Calculated properties

r²SCAN+rVV10 predicts that a loss peak (mostly the O-H stretch of weakly hydrogen-bonded OH bonded to Si; the lower in wavenumber of 2 such) in the infrared difference spectrum (after less before, reacting groups only, field normal to the surface, 20 cm-1 line width) of the step O-H* + Ru(EtCp)(dmpd) → O-Ru(EtCp)* + Hdmpd (dmpd = 2,4-dimethylpentadienyl) on OH-terminated α-cristobalite SiO2(101) with 4.9 single Si-OH groups per nm² (lateral cell size 1.6 nm²) (remark: not checked against measurements; the product may have lower forms) has a magnitude of the negative IR difference peak per cell, as the intensity of one line of equal height of 18 km/mol. r²SCAN+rVV10 gives a loss peak (mostly the free N-H stretch of hydrogen-bonded NH2 bonded to Hf and Si) in the infrared difference spectrum (after less before, reacting groups only, field normal to the surface, 20 cm-1 line width) of the step N-HfCl2(NH2)* + NH3 → N-HfCl(NH2)2* + HCl (earlier: HfCl4 binds at N-H and loses Cl as HCl, then NH3 replaces the grafted group's Cl with NH2, releasing HCl) on β-Si3N4(0001) with surface densities of 6.0 nm⁻² for NH2 and 6.0 nm⁻² for NH (lateral cell size 1.5 nm²) (remark: not checked against measurements; the product may have lower forms) a magnitude of the negative IR difference peak per cell, as the intensity of one line of equal height of 10 km/mol. r²SCAN+rVV10 gives a loss peak (mostly the O-H stretch of hydrogen-bonded OH bonded to two Hf) in the infrared difference spectrum (after less before, reacting groups only, field normal to the surface, 20 cm-1 line width) of the step O-H* + GaEt3 → O-GaEt2* + C2H6 on hydroxyl-terminated monoclinic HfO2(-111) with 2.3 terminal and 2.3 bridged OH per nm² (lateral cell size 1.3 nm²) (remark: not checked against measurements; the product may have lower forms) a magnitude of the negative IR difference peak per cell, as the intensity of one line of equal height of 38 km/mol.